formula  space group  case  theory  density of states within about 0.2 eV of the Fermi level [states/eV per atom]
C3Ge5  Cm, No. 8  under biaxial strain of +3% in the (001) plane  DFT (LDA)  0.110